DFT results

GaZnSc2(110) [#225], film 7.0 angstroms in thickness | WC | work function 3.5 eV
Zn2Ag6Au, (110)-oriented film, ~11 Å thick, indexed on the ordered crystal's axes, outermost Ag replaced by Pd | hybrid DFT (HSE06) (remark: doubtful: the cells may differ in a second way, such as a distortion that only some of them made, so their differences needn't come from the stated change) | work function 4.6 eV
Au4ZrSc5(110) [#123], film 9.4 angstroms in thickness | SOGGA | work function 3.5 eV
Ga2Zn2Sc(100) [#139], film 5.9 angstroms in thickness | r2SCAN+rVV10 | work function 4.5 eV